Computed values

DFT (r2SCAN) gives Li_i× in trigonal CsRbHgF6 in P3m1 (27-atom cell) a largest host-atom relaxation distance of 0.267 Å.
DFT (LDA) predicts that tetragonal YRh2Sn in I4/mmm has a D(E) averaged from about 0.2 eV below to about 0.2 eV above EF of 0.440 states/eV per atom and a mean Fermi speed of 5.017 10⁵ m/s.
LC-ωPBE gives orthorhombic GeO in Pca21 a calculated widest DOS gap near the Fermi level EF of 7.405 eV and a calculated energy gap between occupied and unoccupied states of 7.405 eV.
hybrid DFT (HSE06) gives the (11-20) facet of trigonal Nb2V2CN3 in P3m1 (4.3 Å film) (remark: doubtful: the cells may be in different spin or electronic states, so their differences needn't come from the stated change) a work function φ of 3.95 eV.
r2SCAN+D3(BJ) gives Sr_Ca in orthorhombic KCaCl3 in Cmcm (1 in 6) a calculated widest DOS gap near the Fermi level EF of 5.952 eV and a calculated energy gap between occupied and unoccupied states of 5.952 eV.
DFT (PBEsol) predicts that tetragonal YRhPO in P4/nmm has an elastic tensor component C33 of 145.0 GPa, an elastic tensor component C44 of 40.33 GPa, a Hill-averaged Poisson ratio of 0.309, an isotropic aggregate VP of 5.383 km/s, a transverse acoustic velocity vT in polycrystalline form of 2.829 km/s and a Debye temperature ΘD from the average sound velocity of 381.1 K.
rSCAN predicts that V_Pt× (site 4 of 4) in tetragonal Ti2Pt9In in P4/mmm (24-atom cell) has a D(E) averaged from about 0.4 eV below to about 0.4 eV above EF of 0.416 states/eV per atom.
DFT (r2SCAN) gives Ga substituting for Ti in alpha-Ti in P63/mmc (2.08% Ga) a D(E) averaged from about 0.4 eV below to about 0.4 eV above EF of 1.107 states/eV per atom.